Relaxed structures from a DFT study of a free-standing (211) film of 5 cation layers cut from antipolar orthorhombic (Pbca) ZrO2; indexed on a 10.1 × 5.3 × 5.1 Å cell, with 4 × (O replaced by NH) on each face per 91 Å² cell

They can include metastable forms, forms that only their symmetry keeps from distorting, and reference structures, such as a clean host or a free molecule. Many lattices were held, and may come from another functional. Learned potentials proposed many of the starting structures, and made any amorphous part.

A film (8 H, 8 N, 72 O and 40 Zr atoms), relaxed in r2SCAN+rVV10:
128
Lattice="7.3182 0 0 0.2508 12.4445 0 0 0 30.3" pbc="T T F"
H 5.07 7.603 7.023
H 3.234 6.18 7.129
H 5.342 9.191 7.129
H 3.696 12.284 7.328
N 5.237 8.351 7.69
N 3.305 6.159 8.148
O 4.357 3.335 8.245
O 2.395 9.661 8.21
N 3.556 12.416 8.335
O 7.07 0.156 8.445
O 6.955 5.899 8.469
O 1.422 3.164 8.917
O 6.996 10.109 8.922
Zr 1.617 11.299 9.036
Zr 4.998 5.068 9.106
Zr 3.286 1.978 9.21
Zr 1.536 5.381 9.221
Zr 6.903 8.029 9.225
Zr 3.406 8.253 9.206
Zr 5.531 11.539 9.328
Zr 7.193 1.912 9.541
N 1.539 7.421 9.783
O 5.155 1.166 9.873
O 5.248 7.065 10.082
O 4.334 10.079 10.114
O 1.553 0.837 10.155
O 6.22 3.745 10.204
O 3.348 4.871 10.433
O 1.641 10.606 10.931
O 0.739 5.431 11.232
O 6.267 11.721 11.236
O 3.424 2.288 11.337
O 7.021 8.466 11.29
O 3.423 8.117 11.488
O 7.086 1.873 11.646
Zr 1.497 7.293 11.945
O 3.611 12.262 11.972
Zr 5.057 1.057 12.063
Zr 3.409 10.215 12.087
Zr 6.943 4.014 12.172
Zr 5.365 7.435 12.207
Zr 1.703 1.159 12.277
Zr 3.517 4.179 12.36
O 5.266 5.388 12.368
Zr 7.327 10.366 12.362
O 1.557 3.27 12.775
O 5.379 9.591 12.818
O 5.201 2.941 13.046
O 1.74 9.211 13.049
O 2.581 5.952 13.14
O 0.866 12.133 13.185
O 7.124 7.099 13.402
O 5.238 0.229 13.926
O 2.552 1.425 14.19
O 4.417 7.671 14.157
O 3.536 10.61 14.226
O 7.181 4.406 14.319
O 7.212 10.217 14.505
O 3.51 4.062 14.59
O 7.127 1.952 14.927
Zr 1.537 3.182 15.023
Zr 5.262 9.445 14.975
Zr 3.38 6.169 15.091
Zr 7.204 12.37 15.13
Zr 5.45 3.336 15.208
Zr 1.883 9.58 15.169
Zr 3.572 0.064 15.323
Zr 7.293 6.321 15.277
O 1.704 7.554 15.373
O 5.321 5.444 15.71
O 1.874 11.735 15.793
O 1.65 5.099 15.98
O 4.415 1.836 16.143
O 6.28 8.083 16.109
O 5.55 11.343 16.072
O 3.597 9.28 16.373
O 1.709 2.407 16.898
O 0.901 9.82 17.113
O 7.095 0.297 17.249
O 6.252 3.556 17.159
O 3.631 6.567 17.253
O 7.275 6.237 17.524
O 3.706 12.362 17.481
O 3.567 4.12 17.931
Zr 5.314 5.328 17.939
Zr 1.759 11.59 17.937
Zr 7.131 8.35 18.019
Zr 3.468 2.073 18.093
Zr 1.89 5.493 18.127
Zr 3.776 8.453 18.236
Zr 5.676 11.738 18.213
O 5.473 9.691 18.326
Zr 7.337 2.217 18.354
O 1.747 7.635 18.653
O 5.411 1.392 18.81
O 1.812 1.043 19.01
O 5.408 7.221 18.962
O 0.777 4.077 19.068
O 2.816 10.233 19.062
O 7.445 11.348 19.368
O 5.486 4.637 19.865
O 2.613 5.763 20.095
O 7.279 8.672 20.143
O 3.586 2.444 20.218
O 4.751 11.873 20.185
O 3.677 8.343 20.426
N 7.295 2.089 20.517
Zr 1.639 7.597 20.757
Zr 3.55 10.415 20.971
Zr 5.429 1.255 21.093
Zr 1.931 1.483 21.076
Zr 7.297 4.13 21.079
Zr 5.547 7.534 21.088
Zr 3.836 4.44 21.193
Zr 7.464 10.653 21.262
O 7.412 6.345 21.382
O 2.088 11.846 21.377
O 1.878 3.611 21.831
O 1.761 9.353 21.853
N 5.528 9.538 21.964
O 4.478 6.174 22.052
O 6.689 12.291 22.09
N 5.528 3.35 22.151
N 3.598 1.158 22.609
H 5.388 9.67 22.971
H 3.493 0.318 23.17
H 5.6 3.329 23.17
H 3.767 1.906 23.277

A film (8 H, 8 N, 72 O and 40 Zr atoms), relaxed in r2SCAN+rVV10:
128
Lattice="7.3182 0 0 0.2508 12.4445 0 0 0 30.3" pbc="T T F"
H 5.069 7.598 7.021
H 3.232 6.176 7.128
H 5.34 9.187 7.127
H 3.695 12.281 7.326
N 5.235 8.346 7.689
N 3.304 6.155 8.147
O 4.356 3.33 8.242
O 2.393 9.657 8.208
N 3.554 12.412 8.333
O 7.069 0.152 8.444
O 6.954 5.894 8.468
O 1.42 3.16 8.915
O 6.994 10.104 8.921
Zr 1.616 11.295 9.034
Zr 4.997 5.064 9.103
Zr 3.285 1.974 9.208
Zr 1.535 5.377 9.22
Zr 6.902 8.024 9.224
Zr 3.405 8.248 9.204
Zr 5.53 11.536 9.326
Zr 7.191 1.908 9.539
N 1.537 7.416 9.78
O 5.153 1.162 9.871
O 5.246 7.06 10.08
O 4.333 10.075 10.112
O 1.551 0.833 10.153
O 6.218 3.74 10.202
O 3.347 4.865 10.431
O 1.639 10.602 10.929
O 0.738 5.426 11.23
O 6.266 11.717 11.234
O 3.423 2.282 11.335
O 7.02 8.461 11.288
O 3.421 8.112 11.486
O 7.084 1.868 11.644
Zr 1.495 7.288 11.942
O 3.61 12.257 11.97
Zr 5.056 1.052 12.061
Zr 3.408 10.211 12.085
Zr 6.942 4.008 12.172
Zr 5.363 7.43 12.204
Zr 1.701 1.154 12.275
Zr 3.516 4.174 12.358
O 5.264 5.383 12.366
Zr 7.326 10.362 12.358
O 1.556 3.264 12.773
O 5.378 9.587 12.815
O 5.2 2.936 13.045
O 1.738 9.206 13.047
O 2.58 5.947 13.137
O 0.865 12.128 13.184
O 7.123 7.093 13.399
O 5.236 0.222 13.924
O 2.55 1.419 14.188
O 4.415 7.666 14.154
O 3.533 10.604 14.225
O 7.18 4.398 14.317
O 7.21 10.211 14.503
O 3.508 4.055 14.587
O 7.126 1.944 14.925
Zr 1.536 3.175 15.023
Zr 5.261 9.44 14.97
Zr 3.38 6.161 15.089
Zr 7.201 12.364 15.13
Zr 5.448 3.328 15.208
Zr 1.88 9.574 15.166
Zr 3.57 0.059 15.322
Zr 7.291 6.313 15.272
O 1.702 7.549 15.372
O 5.321 5.437 15.703
O 1.871 11.729 15.795
O 1.648 5.094 15.974
O 4.414 1.828 16.142
O 6.28 8.075 16.104
O 5.546 11.334 16.07
O 3.595 9.274 16.371
O 1.703 2.4 16.898
O 0.903 9.81 17.112
O 6.258 3.55 17.156
O 3.633 6.559 17.249
O 7.087 0.285 17.253
O 7.272 6.225 17.522
O 3.704 12.353 17.479
O 3.564 4.11 17.905
Zr 5.312 5.315 17.935
Zr 1.758 11.584 17.939
Zr 7.136 8.338 18.007
Zr 3.457 2.067 18.1
Zr 1.889 5.477 18.122
Zr 3.769 8.444 18.227
Zr 5.666 11.726 18.211
O 5.473 9.679 18.323
Zr 7.335 2.204 18.357
O 1.75 7.618 18.643
O 5.4 1.387 18.813
O 1.803 1.026 19.005
O 5.407 7.217 18.962
O 0.787 4.063 19.084
O 2.815 10.222 19.067
O 7.438 11.336 19.371
O 5.479 4.617 19.846
O 2.614 5.743 20.085
O 7.302 8.656 20.132
O 3.552 2.455 20.216
O 4.727 11.875 20.177
O 3.661 8.324 20.427
N 7.295 2.078 20.511
Zr 1.64 7.571 20.755
Zr 3.565 10.388 20.972
Zr 5.42 1.249 21.077
Zr 1.932 1.449 21.091
Zr 7.265 4.123 21.076
Zr 5.559 7.59 21.05
Zr 3.851 4.472 21.217
Zr 7.459 10.64 21.253
O 7.391 6.349 21.366
O 2.074 11.813 21.371
O 5.493 9.557 21.754
O 1.752 9.33 21.855
N 1.879 3.597 22.027
O 4.5 6.201 22.034
O 6.669 12.262 22.071
N 5.524 3.338 22.15
N 3.618 1.102 22.603
H 3.564 0.246 23.148
H 1.856 3.617 23.052
H 5.609 3.317 23.169
H 3.794 1.84 23.279

A film (8 H, 8 N, 72 O and 40 Zr atoms), relaxed in r2SCAN+rVV10:
128
Lattice="7.3182 0 0 0.2508 12.4445 0 0 0 30.3" pbc="T T F"
H 5.032 7.653 7.019
H 3.219 6.174 7.131
H 5.26 9.248 7.149
H 6.966 5.876 7.249
N 5.207 8.392 7.694
N 3.301 6.156 8.149
O 2.408 9.675 8.226
O 4.324 3.296 8.266
N 6.945 5.899 8.274
O 7.074 0.163 8.442
O 3.584 12.381 8.544
O 1.434 3.145 8.933
O 7.003 10.125 8.926
Zr 1.618 11.296 9.042
Zr 4.973 5.024 9.088
Zr 3.267 1.905 9.248
Zr 1.559 5.374 9.224
Zr 6.893 8.046 9.207
Zr 3.406 8.243 9.221
Zr 5.511 11.549 9.327
Zr 7.186 1.922 9.541
N 1.53 7.417 9.788
O 5.165 1.17 9.87
O 5.272 7.042 10.082
O 4.351 10.062 10.121
O 1.524 0.838 10.164
O 6.21 3.75 10.214
O 3.344 4.88 10.455
O 1.641 10.604 10.926
O 0.718 5.434 11.215
O 6.262 11.718 11.231
O 3.419 2.279 11.335
O 7.023 8.47 11.293
O 3.425 8.108 11.486
O 7.076 1.876 11.653
Zr 1.491 7.292 11.941
O 3.605 12.261 11.974
Zr 5.058 1.053 12.07
Zr 3.412 10.213 12.088
Zr 6.936 4.017 12.177
Zr 5.369 7.429 12.2
Zr 1.691 1.157 12.287
Zr 3.512 4.179 12.366
O 5.26 5.386 12.392
Zr 7.321 10.36 12.358
O 1.553 3.27 12.775
O 5.375 9.589 12.819
O 1.74 9.211 13.045
O 5.192 2.936 13.05
O 2.567 5.946 13.142
O 0.858 12.13 13.186
O 7.122 7.095 13.401
O 5.232 0.222 13.927
O 2.546 1.422 14.193
O 4.41 7.67 14.156
O 3.532 10.608 14.227
O 7.177 4.398 14.323
O 7.208 10.212 14.504
O 3.503 4.057 14.595
O 7.122 1.945 14.926
Zr 1.532 3.18 15.028
Zr 5.257 9.44 14.973
Zr 3.377 6.166 15.089
Zr 7.198 12.365 15.134
Zr 5.444 3.331 15.212
Zr 1.877 9.576 15.166
Zr 3.567 0.061 15.326
Zr 7.288 6.316 15.274
O 1.699 7.553 15.375
O 5.318 5.44 15.706
O 1.867 11.732 15.796
O 1.644 5.098 15.978
O 4.411 1.829 16.145
O 6.276 8.077 16.107
O 5.543 11.336 16.073
O 3.592 9.278 16.373
O 1.699 2.403 16.901
O 0.899 9.814 17.113
O 6.255 3.553 17.159
O 7.084 0.288 17.256
O 3.629 6.563 17.25
O 7.269 6.228 17.525
O 3.699 12.355 17.481
O 3.561 4.112 17.908
Zr 5.309 5.319 17.935
Zr 1.754 11.587 17.942
Zr 7.133 8.342 18.01
Zr 3.453 2.069 18.103
Zr 1.886 5.481 18.123
Zr 3.764 8.447 18.228
Zr 5.663 11.729 18.213
O 5.469 9.683 18.326
Zr 7.331 2.208 18.36
O 1.747 7.621 18.646
O 5.397 1.39 18.815
O 1.799 1.029 19.008
O 5.403 7.22 18.963
O 0.784 4.065 19.087
O 2.81 10.225 19.069
O 7.434 11.338 19.374
O 5.476 4.62 19.847
O 2.611 5.747 20.087
O 7.298 8.66 20.134
O 3.548 2.458 20.219
O 4.723 11.879 20.179
O 3.657 8.327 20.429
N 7.291 2.081 20.514
Zr 1.636 7.574 20.758
Zr 3.561 10.392 20.974
Zr 5.416 1.252 21.08
Zr 1.928 1.453 21.094
Zr 7.261 4.127 21.078
Zr 5.555 7.594 21.051
Zr 3.848 4.475 21.217
Zr 7.455 10.643 21.256
O 7.387 6.353 21.368
O 2.07 11.817 21.374
O 5.489 9.561 21.756
O 1.748 9.334 21.857
N 1.875 3.601 22.029
O 4.497 6.204 22.035
O 6.665 12.265 22.074
N 5.52 3.342 22.153
N 3.614 1.106 22.607
H 1.853 3.622 23.053
H 3.559 0.251 23.152
H 5.604 3.323 23.171
H 3.79 1.845 23.281

A film (8 H, 8 N, 72 O and 40 Zr atoms), relaxed in r2SCAN+rVV10:
128
Lattice="7.3182 0 0 0.2508 12.4445 0 0 0 30.3" pbc="T T F"
H 4.912 7.656 7.019
H 5.211 9.243 7.11
H 7.089 5.86 7.244
H 3.683 12.287 7.321
N 5.158 8.399 7.672
O 4.218 3.401 8.259
N 7.018 5.918 8.265
O 3.267 6.19 8.304
O 2.337 9.597 8.269
N 3.541 12.401 8.331
O 7.062 0.167 8.45
O 1.398 3.195 8.943
O 6.956 10.123 8.902
Zr 1.602 11.273 9.034
Zr 5.021 5.133 9.115
Zr 3.282 1.97 9.222
Zr 1.65 5.301 9.24
Zr 6.844 8.005 9.164
Zr 3.456 8.216 9.252
Zr 5.517 11.536 9.324
Zr 7.174 1.912 9.546
O 1.551 7.397 9.811
O 5.146 1.179 9.861
N 5.271 7.066 10.05
O 4.308 10.079 10.116
O 1.542 0.854 10.153
O 6.165 3.771 10.204
O 3.306 4.847 10.5
O 1.632 10.619 10.938
O 0.7 5.468 11.159
O 6.257 11.725 11.233
O 7.1 8.48 11.274
O 3.426 2.275 11.356
O 3.377 8.109 11.479
O 7.071 1.89 11.638
Zr 1.486 7.28 11.997
O 3.601 12.26 11.97
Zr 5.052 1.048 12.069
Zr 5.39 7.44 12.134
Zr 3.399 10.217 12.093
Zr 6.926 4.04 12.167
Zr 1.69 1.161 12.278
Zr 7.321 10.357 12.349
Zr 3.524 4.156 12.39
O 5.252 5.385 12.417
O 1.541 3.28 12.765
O 5.373 9.574 12.788
O 5.211 2.932 13.055
O 1.739 9.209 13.061
O 2.529 5.934 13.161
O 0.858 12.134 13.184
O 7.14 7.083 13.386
O 5.228 0.225 13.927
O 4.392 7.674 14.149
O 2.549 1.43 14.189
O 3.538 10.611 14.227
O 7.18 4.4 14.316
O 7.2 10.209 14.497
O 3.502 4.054 14.601
O 7.13 1.941 14.925
Zr 1.528 3.184 15.022
Zr 5.251 9.426 14.96
Zr 3.381 6.177 15.089
Zr 7.195 12.36 15.125
Zr 5.441 3.321 15.207
Zr 1.881 9.582 15.175
Zr 3.573 0.075 15.34
Zr 7.294 6.312 15.276
O 1.693 7.556 15.374
O 5.32 5.443 15.696
O 1.876 11.734 15.803
O 1.642 5.097 15.982
O 4.431 1.825 16.149
O 6.274 8.068 16.109
O 5.537 11.332 16.073
O 3.596 9.273 16.371
O 1.684 2.413 16.912
O 6.295 3.565 17.135
O 0.901 9.809 17.115
O 7.085 0.289 17.239
O 3.612 6.567 17.242
O 7.282 6.218 17.533
O 3.703 12.37 17.512
O 3.571 4.114 17.882
Zr 5.299 5.342 17.908
Zr 7.135 8.337 18.018
Zr 1.755 11.591 17.951
Zr 1.897 5.462 18.13
Zr 3.435 2.061 18.165
Zr 3.772 8.451 18.23
Zr 5.676 11.724 18.208
Zr 7.338 2.223 18.303
O 5.474 9.683 18.328
O 1.753 7.609 18.661
O 5.447 1.39 18.82
O 5.397 7.222 18.943
O 1.724 1.02 19.026
O 0.805 4.033 19.139
O 2.818 10.218 19.065
O 7.444 11.322 19.362
O 5.518 4.648 19.797
O 2.658 5.728 20.094
O 7.281 8.642 20.145
O 4.769 11.861 20.184
N 3.553 2.432 20.25
O 3.677 8.319 20.438
O 7.273 2.102 20.487
Zr 1.648 7.585 20.754
Zr 5.368 1.282 21.046
Zr 3.555 10.405 20.975
Zr 1.979 1.494 21.136
Zr 7.172 4.199 21.06
Zr 5.541 7.532 21.075
Zr 3.803 4.367 21.183
Zr 7.471 10.67 21.265
O 7.425 6.303 21.356
O 2.117 11.819 21.396
O 1.761 9.33 21.848
O 5.556 3.308 21.996
N 1.805 3.579 22.034
O 4.607 6.097 22.038
N 5.533 9.542 21.969
O 6.74 12.347 22.03
N 3.667 1.096 22.626
H 5.391 9.652 22.978
H 1.734 3.636 23.055
H 3.614 0.251 23.186
H 3.913 1.837 23.281

A film (8 H, 8 N, 72 O and 40 Zr atoms), relaxed in r2SCAN+rVV10:
128
Lattice="7.3182 0 0 0.2508 12.4445 0 0 0 30.3" pbc="T T F"
H 4.991 7.668 7.013
H 5.325 9.246 7.121
H 3.159 6.131 7.155
H 3.693 12.274 7.323
N 5.212 8.404 7.678
N 3.244 6.169 8.173
O 4.296 3.356 8.275
O 2.343 9.603 8.258
N 3.551 12.397 8.331
O 7.036 5.922 8.446
O 7.068 0.153 8.451
O 1.405 3.182 8.918
O 6.97 10.109 8.939
Zr 1.607 11.271 9.043
Zr 3.3 1.963 9.211
Zr 5.011 5.131 9.161
Zr 1.548 5.276 9.237
Zr 6.85 7.981 9.195
Zr 3.449 8.221 9.241
Zr 5.524 11.525 9.335
Zr 7.179 1.896 9.548
O 1.558 7.391 9.831
O 5.155 1.164 9.875
N 5.24 7.083 10.051
O 4.301 10.093 10.126
O 1.546 0.849 10.159
O 6.225 3.762 10.193
O 3.311 4.882 10.466
O 1.633 10.616 10.948
O 0.716 5.463 11.211
O 6.259 11.722 11.248
O 3.43 2.289 11.347
O 7.092 8.471 11.281
O 3.376 8.118 11.491
O 7.074 1.879 11.648
Zr 1.492 7.281 12.008
O 3.602 12.265 11.981
Zr 5.052 1.048 12.074
Zr 5.381 7.442 12.143
Zr 3.4 10.218 12.099
Zr 6.933 4.023 12.178
Zr 1.696 1.158 12.283
Zr 3.521 4.166 12.381
O 5.255 5.38 12.391
Zr 7.323 10.358 12.359
O 1.549 3.275 12.771
O 5.375 9.574 12.798
O 5.208 2.936 13.055
O 1.737 9.21 13.072
O 2.547 5.938 13.164
O 0.864 12.133 13.194
O 7.134 7.089 13.399
O 5.231 0.228 13.936
O 2.552 1.429 14.197
O 4.396 7.672 14.158
O 3.54 10.611 14.235
O 7.184 4.401 14.321
O 7.201 10.212 14.508
O 3.506 4.057 14.594
O 7.132 1.944 14.928
Zr 1.533 3.183 15.028
Zr 5.254 9.426 14.967
Zr 3.384 6.175 15.098
Zr 7.197 12.361 15.132
Zr 5.443 3.32 15.211
Zr 1.883 9.584 15.183
Zr 3.575 0.074 15.347
Zr 7.295 6.314 15.282
O 1.696 7.556 15.38
O 5.321 5.441 15.701
O 1.879 11.735 15.811
O 1.647 5.097 15.987
O 6.275 8.069 16.119
O 5.539 11.334 16.081
O 4.432 1.829 16.155
O 3.599 9.272 16.379
O 1.686 2.414 16.918
O 6.297 3.566 17.14
O 0.903 9.81 17.123
O 7.088 0.291 17.246
O 3.616 6.567 17.251
O 7.286 6.218 17.54
O 3.706 12.372 17.52
O 3.574 4.114 17.887
Zr 5.303 5.342 17.915
Zr 7.138 8.338 18.026
Zr 1.758 11.592 17.959
Zr 1.9 5.463 18.137
Zr 3.437 2.062 18.172
Zr 3.777 8.452 18.237
Zr 5.679 11.726 18.215
Zr 7.341 2.225 18.309
O 5.478 9.684 18.337
O 1.756 7.61 18.669
O 5.45 1.392 18.827
O 1.726 1.022 19.033
O 5.402 7.222 18.951
O 0.808 4.034 19.145
O 2.822 10.219 19.073
O 7.447 11.325 19.369
O 5.521 4.648 19.803
O 2.662 5.728 20.101
O 7.285 8.644 20.153
O 4.772 11.863 20.191
N 3.556 2.434 20.257
O 3.681 8.32 20.446
O 7.276 2.104 20.494
Zr 1.653 7.586 20.761
Zr 3.559 10.407 20.982
Zr 5.371 1.284 21.053
Zr 1.982 1.495 21.143
Zr 7.176 4.2 21.068
Zr 5.546 7.534 21.083
Zr 3.806 4.369 21.19
Zr 7.475 10.672 21.272
O 7.429 6.304 21.364
O 2.121 11.82 21.403
O 1.765 9.331 21.856
O 5.56 3.31 22.003
N 1.809 3.581 22.041
O 4.612 6.098 22.044
N 5.537 9.544 21.976
O 6.743 12.349 22.037
N 3.67 1.098 22.633
H 5.395 9.655 22.986
H 1.738 3.638 23.062
H 3.617 0.253 23.193
H 3.916 1.839 23.287

A film (8 H, 8 N, 72 O and 40 Zr atoms), relaxed in r2SCAN+rVV10:
128
Lattice="7.3182 0 0 0.2508 12.4445 0 0 0 30.3" pbc="T T F"
H 4.988 7.667 7.007
H 3.155 6.13 7.15
H 5.322 9.245 7.115
H 3.69 12.272 7.316
N 5.209 8.404 7.673
N 3.24 6.168 8.168
O 4.294 3.355 8.269
O 2.339 9.602 8.252
N 3.548 12.396 8.324
O 7.064 0.152 8.445
O 7.033 5.921 8.44
O 1.402 3.181 8.911
O 6.967 10.108 8.934
Zr 1.604 11.27 9.037
Zr 3.297 1.962 9.204
Zr 5.008 5.13 9.155
Zr 1.544 5.275 9.232
Zr 6.847 7.981 9.19
Zr 3.446 8.22 9.236
Zr 5.521 11.525 9.328
Zr 7.176 1.895 9.542
O 1.555 7.39 9.826
O 5.152 1.163 9.869
N 5.237 7.081 10.045
O 4.298 10.092 10.119
O 1.543 0.848 10.152
O 6.223 3.761 10.187
O 3.309 4.882 10.46
O 1.63 10.615 10.942
O 0.714 5.461 11.206
O 6.256 11.721 11.241
O 3.427 2.288 11.339
O 7.089 8.47 11.275
O 3.373 8.117 11.486
O 7.071 1.879 11.641
Zr 1.49 7.28 12.003
O 3.6 12.264 11.973
Zr 5.049 1.048 12.067
Zr 5.378 7.441 12.137
Zr 3.397 10.217 12.093
Zr 6.93 4.022 12.173
Zr 1.693 1.158 12.276
Zr 3.518 4.166 12.374
O 5.252 5.379 12.386
Zr 7.32 10.356 12.352
O 1.545 3.275 12.765
O 5.372 9.572 12.791
O 5.204 2.935 13.048
O 1.735 9.208 13.066
O 2.545 5.937 13.16
O 0.861 12.132 13.186
O 7.132 7.088 13.394
O 5.229 0.228 13.928
O 2.551 1.428 14.188
O 4.396 7.667 14.152
O 3.538 10.609 14.227
O 7.179 4.4 14.316
O 7.199 10.21 14.499
O 3.505 4.057 14.589
O 7.129 1.943 14.922
Zr 1.532 3.179 15.022
Zr 5.252 9.425 14.96
Zr 3.383 6.174 15.095
Zr 7.196 12.359 15.124
Zr 5.44 3.32 15.202
Zr 1.881 9.58 15.176
Zr 3.573 0.072 15.339
Zr 7.291 6.313 15.277
O 1.695 7.551 15.377
O 5.319 5.437 15.709
O 1.878 11.731 15.8
O 1.645 5.093 15.982
O 4.428 1.829 16.147
O 6.273 8.067 16.11
O 5.537 11.332 16.072
O 3.596 9.268 16.37
O 1.693 2.406 16.905
O 6.279 3.559 17.138
O 0.898 9.809 17.113
O 7.09 0.288 17.234
O 3.62 6.56 17.251
O 7.279 6.22 17.533
O 3.705 12.369 17.509
O 3.572 4.117 17.914
Zr 5.306 5.328 17.924
Zr 1.757 11.588 17.947
Zr 7.133 8.338 18.02
Zr 1.895 5.475 18.126
Zr 3.448 2.056 18.163
Zr 3.777 8.449 18.231
Zr 5.68 11.722 18.207
Zr 7.336 2.22 18.297
O 5.477 9.676 18.325
O 1.754 7.618 18.656
O 5.453 1.379 18.814
O 1.736 1.027 19.025
O 5.398 7.207 18.958
O 0.794 4.035 19.094
O 2.82 10.22 19.057
O 7.446 11.326 19.357
O 5.517 4.614 19.838
O 2.602 5.735 20.112
O 7.281 8.647 20.145
O 4.779 11.847 20.181
N 3.589 2.413 20.255
O 3.673 8.333 20.429
O 7.272 2.105 20.474
Zr 1.648 7.602 20.756
Zr 3.553 10.416 20.97
Zr 5.38 1.275 21.064
Zr 1.979 1.514 21.11
Zr 7.284 4.222 21.069
Zr 3.819 4.368 21.144
Zr 5.528 7.535 21.092
Zr 7.469 10.67 21.262
O 7.424 6.315 21.388
O 2.108 11.831 21.365
O 1.792 3.574 21.86
O 1.759 9.344 21.854
O 4.533 6.141 22.029
N 5.528 9.544 21.974
O 6.738 12.338 22.048
N 5.587 3.326 22.131
N 3.617 1.089 22.627
H 5.386 9.663 22.982
H 5.672 3.363 23.149
H 3.505 0.246 23.183
H 3.838 1.824 23.293
